r²SCAN predicts that monoclinic Sn<sub>2</sub>In<sub>2</sub>Mg<sub>3</sub> (C2/m) has an ε″ (interband, 0.5 eV) of 38, an ε″ (interband, 0.75 eV) of 27, an ε″ (interband, 1 eV) of 28, an ε″ (interband, 1.25 eV) of 33, an ε″ (interband, 1.5 eV) of 32 and an ε″ (interband, 2 eV) of 38.

r²SCAN gives tetragonal CoZrBN (P4/nmm) a zirconium 4d density of states at the Fermi energy per eV per zirconium atom of 0.71, a cobalt 3d density of states at the Fermi energy per eV per cobalt atom of 1.06, a boron 2p density of states at the Fermi energy per eV per boron atom of 0.13 and a nitrogen 2p density of states at the Fermi energy per eV per nitrogen atom of 0.16.

r²SCAN gives tetragonal PdIrCaSi<sub>2</sub> (I-4m2) an ε″ (interband, 0.5 eV) of 47, an ε″ (interband, 0.75 eV) of 44, an ε″ (interband, 1 eV) of 39, an ε″ (interband, 1.25 eV) of 25, an ε″ (interband, 1.5 eV) of 21 and an ε″ (interband, 2 eV) of 12.

r²SCAN gives tetragonal RuMgLa<sub>2</sub>Ba (P4/mmm) a spectral width of the indefinite-permittivity range of 0.00 eV and an average interband contribution to Im(ε) in the 800–2500 nm range of 32.

r²SCAN gives NbAu4Zn (P4/mmm) a NN Au–Zn separation of 2.71 Å and a NN Nb–Au separation of 2.86 Å.

r²SCAN+U predicts that trigonal PuTlRbF<sub>6</sub> (P-31c) has a NN Pu–F separation of 2.16 Å, a NN Tl–F separation of 2.79 Å and a NN Rb–F separation of 2.85 Å.

r²SCAN gives orthorhombic ZrCrCuS<sub>4</sub> (Imma) an energy above the hull (EAH) of 0.0 meV/atom, a cohesive energy E<sub>c</sub> of 4.80 eV per atom and a crystal density of 4.22 g/cm³.

r²SCAN predicts that monoclinic Pd<sub>6</sub>MgAs<sub>2</sub> (C2/m) has a Mg-site V<sub>zz</sub> of 1.84 ×10²¹ V/m², a η<sub>Q</sub>(Mg) of 0.99, an absolute value of the nuclear quadrupole coupling constant of magnesium of 8.83 MHz, a maximum magnesium nuclear quadrupole resonance (NQR) frequency of 2.34 MHz, an As-site V<sub>zz</sub> of -5.51 ×10²¹ V/m² and a η<sub>Q</sub>(As) of 0.90.

r²SCAN+U predicts that triclinic MnFeB<sub>2</sub>O<sub>6</sub> (P-1) has a net spin moment of 0.10 μ_B/atom.

r²SCAN predicts that triclinic Ca<sub>4</sub>Li<sub>2</sub>Si<sub>4</sub>O<sub>13</sub> (P-1) has an occupation n_3p per Si atom of 0.9, a normalized first moment of the occupied Si 3p projected density of states about the VBM of -4.05 eV, an occupation n_2p per O atom of 5.3 and a normalized first moment of the occupied O 2p projected density of states about the VBM of -2.40 eV.

r²SCAN gives K3La2NdO6 (C2/m) a ΔE(VB1–VB2) of 0.02 eV.

r²SCAN+U predicts that tetragonal UNaCs<sub>2</sub>OF<sub>5</sub> (I4mm) has a separation of the two highest valence bands in the VBM spin channel of 0.25 eV and a depth of the opposite-spin valence-band top below the VBM of 2.63 eV.

r²SCAN predicts that monoclinic InCa<sub>2</sub>LiO<sub>4</sub> (P2/m) has a m<sub>h</sub>* at 3° from [101] of 1.7 m0, a hole effective mass along the b axis of 1.9 m0 and a m<sub>h</sub>* at 4° from [10−1] of 17 m0.

r²SCAN gives monoclinic GaNdGe<sub>2</sub>O<sub>7</sub> (P2<sub>1</sub>/c) a modulus of elasticity in shear of 62.1 GPa, a modulus of elasticity in tension of 163 GPa, a Poisson ratio of 0.31, a crystal density of 5.71 g/cm³, an incompressibility K of 143 GPa and a Ranganathan–Ostoja-Starzewski anisotropy index of 0.60.

r²SCAN predicts that tetragonal Zn<sub>5</sub>HfY<sub>4</sub> (P4/mmm) has an avg. Bader vol. (Y) of 17.4 Å3, an avg. Bader vol. (Hf) of 18.1 Å3 and an avg. Bader vol. (Zn) of 25.5 Å3.

r²SCAN predicts that Ti2InC (R3m) has an unscreened free-carrier plasma energy ħω_p of 3.49 eV, a minimum Drude plasma frequency over polarization directions of 1.46 eV, a lowest-energy plasmon of 15.06 eV, a fraction of incident sunlight absorbed by an opaque specimen of 48 %, a T<sub>lum</sub> (film thickness 10 nm) of 25 % and a spectral width of the indefinite-permittivity range of 0.04 eV.

r²SCAN gives tetragonal Zn<sub>5</sub>MgLa<sub>4</sub> (P4/mmm) an absorption cross section per unit volume of a small sphere in water from 400 to 700 nm of 19 μm²/μm³ and an absorption cross section per unit volume of a small sphere in water from 700 to 1350 nm of 4.0 μm²/μm³.

r²SCAN+rVV10 predicts that Sr3Sb (Pnma) has a NN Sr–Sb separation of 3.34 Å.

r²SCAN predicts that YbPtAl (Pnma) has an ε″ (interband, 3 eV) of 11 and an ε″ (interband, 5 eV) of 6.3.

GW (G0W0@r²SCAN) gives orthorhombic TaMgBaN<sub>3</sub> (Cmcm) a calculated min. direct gap of 3.01 eV, a QP weight at the VBM of 0.76, a Z factor at the conduction band edge of 0.80, a calculated band gap including spin-orbit coupling of 2.79 eV and a calculated SOC-corrected minimum direct gap of 2.98 eV.

GW (G0W0@r²SCAN) predicts that orthorhombic ZrCa<sub>2</sub>O<sub>4</sub> (Pbam) has a calculated min. direct gap of 6.24 eV, a QP weight at the VBM of 0.77, a Z factor at the conduction band edge of 0.82, a calculated band gap including spin-orbit coupling of 6.24 eV and a calculated SOC-corrected minimum direct gap of 6.24 eV.

r²SCAN+rVV10 shifted to the HSE06 gap predicts that orthorhombic BPS<sub>4</sub> (I222) has a direct optical absorption onset E<sub>onset</sub> at 1 μm⁻¹ of 3.85 eV, a calculated onset–gap separation (E<sub>onset</sub> − E<sub>gap</sub>) of 0.76 eV, a direct optical absorption onset E<sub>onset</sub> at 10 μm⁻¹ of 4.25 eV, a coefficient of direct absorption for 589 nm light of 0.00 per μm and an ideal solar conversion efficiency of a 0.5 micron thick PV cell without phonon-assisted absorption of 0.5 %.

r²SCAN gives orthorhombic CuSc<sub>4</sub>C<sub>2</sub> (Cmcm) a bulk elastic modulus of 108 GPa.

r²SCAN+rVV10 gives orthorhombic AlLiNa<sub>2</sub>Sb<sub>2</sub> (Ibam) an n-type DOS effective mass of 0.91 m0, an effective density of states in the conduction band at 300 K of 2.2e+19 per cm³, a spacing of the two lowest CBs of 0.79 eV, an effective mass (holes) of 0.51 m0, a m*<sub>DOS</sub>,h of 1.6 m0 and a valence-band effective DOS at 300 K of 5.2e+19 per cm³.

r²SCAN+rVV10 gives Ba5As2O2 (Ima2) an energy above the hull (EAH) of 21 meV/atom, a cohesive energy E<sub>c</sub> of 4.56 eV per atom and a crystal density of 5.05 g/cm³.

r²SCAN predicts that rhombohedral AuPtPdB (R3m) has a total DOS at the Fermi energy calculated with SOC of 0.25 per eV per atom.

r²SCAN gives rhombohedral AlAg<sub>2</sub>CuY<sub>4</sub> (R-3m) a reflectance at 450 nm of 40 %, a reflectance at 550 nm of 44 %, a reflectance at 633 nm of 48 % and a reflectance at 650 nm of 48 %.

r²SCAN gives Na2Ag2HfSe4 (C2/m) a r2SCAN band gap without spin-orbit coupling of 0.67 eV.

r²SCAN predicts that rhombohedral Sn<sub>4</sub>Pt<sub>2</sub>Mn (R-3m) has a modulus of elasticity in shear of 42.7 GPa, a modulus of elasticity in tension of 111 GPa, a Poisson ratio of 0.30, a crystal density of 10.1 g/cm³, an incompressibility K of 94.3 GPa and a Ranganathan–Ostoja-Starzewski anisotropy index of 0.15.

HSE gives monoclinic Tl<sub>2</sub>NaRbBr<sub>4</sub> (P2/m) a calculated band gap of 3.71 eV.

r²SCAN + spin-orbit coupling gives pentahydroborite (CaB<sub>2</sub>O(OH)<sub>6</sub>·2H<sub>2</sub>O) a spin splitting ΔE<sub>VB</sub> of 0.00 meV, a valence-band spin-splitting constant of 0.00 eV Å, a conduction-band spin splitting Δ<sub>c</sub> of 0.00 meV and a linear spin-splitting coefficient of the conduction band of 0.00 eV Å.

r²SCAN+rVV10 predicts that C14H18Cl2N2Pd (P-1) has a modulus of elasticity in shear of 5.6 GPa, a modulus of elasticity in tension of 14.7 GPa, a Poisson ratio of 0.30, a crystal density of 1.82 g/cm³, an incompressibility K of 10.8 GPa and a Ranganathan–Ostoja-Starzewski anisotropy index of 3.7.